| Compound | Symmetry | Case | Functional | Remark | Defect formation energy [eV] |
|---|---|---|---|---|---|
| FeRhNi2 | I4/mmm | neutral Ni-on-Fe antisite, 36-atom cell, from the pure elements | DFT-r2SCAN | - | 0.6 |
| triclinic VTi7C2N6 | P1 | neutral Ti vacancy defect (site 6 of 7), 32 atoms per supercell, pure elements as reference | DFT (LDA) | doubtful: it includes the strain energy of another functional's geometry | 6.1 |
| Sr2Ga3Al | P-6m2 | neutral Al interstitial, 24-atom cell, from the pure elements | DFT-r2SCAN | - | 1.3 |
| triclinic TaHfSe2Te2 | P-1 | neutral Se antisite on the Te site (next to 1 Hf and 2 Ta), 24 atoms per supercell, pure elements as reference | DFT-r2SCAN | doubtful: it includes the strain energy of another functional's geometry | -0.8 |
| Tl2PtCl5Br | I4mm | neutral Pt vacancy, 36-atom cell, from the pure elements | DFT-PBEsol | - | 3.2 |
| orthorhombic cesium lanthanum copper selenide CsLa2CuSe4 | Cmcm | neutral La vacancy defect, 32 atoms per supercell, pure elements as reference | MACE-MPA-0 (machine-learned potential) | - | 6.4 |
| tetragonal thallium copper manganese selenide TlCuMnSe2 | I-4m2 | neutral Cu vacancy defect, 25 atoms per supercell, pure elements as reference | PET-OMat-S (machine-learned potential) | not the ground state | -0.1 |
| tetragonal TiNbZn2 intermetallic | P4/mmm | neutral C interstitial, 32 atoms per supercell, pure elements as reference | r2SCAN+SOC | - | -0.2 |
| tetragonal TiCo2Cu intermetallic | P4/mmm | neutral Co antisite on the Ti site, 32 atoms per supercell, pure elements as reference | r2SCAN+rVV10 | doubtful | 1.3 |
| monoclinic vanadium selenide V2Se3 | C2/m | neutral vanadium vacancy defect (7-fold site), 30-atom supercell, V-rich conditions | DFT-r2SCAN | doubtful: it includes the strain energy of another functional's geometry | 2.3 |
| tetragonal calcium scandium antimonide CaScSb | P4/nmm | neutral native Sb interstitial, 24 atoms per supercell, pure elements as reference | DFT-r2SCAN | - | 2.4 |
| orthorhombic CrIr5 intermetallic | Amm2 | neutral Ir vacancy defect (site 2 of 5), 36-atom supercell, Cr-rich conditions | DFT-r2SCAN | - | 1.6 |
| YLuGe2O7 | C2 | neutral O vacancy (site 2 of 4), 33-atom cell, from the pure elements | DFT-HSE06 | doubtful: it includes the strain energy of another functional's geometry | 4.1 |
| tetragonal Pb5SSe3Te | I4mm | neutral Pb vacancy defect (next to 1 S and 5 Se), 30 atoms per supercell, pure elements as reference | vdW-DF2 | doubtful: it includes the strain energy of another functional's geometry | 2.1 |
| Sc2AsSe | P4/mmm | neutral Se vacancy, 32-atom cell, from the pure elements | SevenNet-0 (machine-learned potential) | - | 4.0 |
| tetragonal zirconium gallium antimonide Zr4GaSb | P4/mcc | neutral H interstitial, 24 atoms per supercell, pure elements as reference | DFT-PBEsol | - | -0.9 |
| AgCu6 | R-3 | neutral Cu vacancy, 28-atom cell, Cu-rich | r2SCAN+SOC | doubtful: it includes the strain energy of another functional's geometry | 1.0 |
| Nb2Mo4IrAl | Pm | neutral Nb-on-Ir antisite, 32-atom cell, from the pure elements | DFT-PBEsol | - | 1.1 |
| monoclinic ordered Cd0.625Zn0.375Se | Cm | neutral native Zn interstitial, 32 atoms per supercell, pure elements as reference | DFT-r2SCAN | - | 2.0 |
| Cd2STe | Pmn21 | neutral Cd vacancy (next to 3 S and 1 Te), 32-atom cell, from the pure elements | DFT-r2SCAN | - | 3.5 |
| Ti6AuAs2 | P31m | neutral Ti vacancy (6-fold site), 27-atom cell, from the pure elements | r2SCAN+SOC | doubtful: it includes the strain energy of another functional's geometry | 1.7 |
| NbPd6Zn | P4/mmm | neutral Nb-on-Zn antisite, 32-atom cell, from the pure elements | DFT-HSE06 | doubtful: it includes the strain energy of another functional's geometry | 0.1 |
| monoclinic calcium mercury bromide Ca2HgBr6 | C2/m | neutral Br vacancy defect (next to 2 Ca and 1 Hg), 27 atoms per supercell, pure elements as reference | HSE06+D3(BJ) | doubtful: it includes the strain energy of another functional's geometry | 3.1 |
| tetragonal strontium ruthenium phosphide SrRuP | P4/nmm | neutral native Ru interstitial, 24 atoms per supercell, pure elements as reference | vdW-DF3-opt2 | doubtful: it includes the strain energy of another functional's geometry | 1.6 |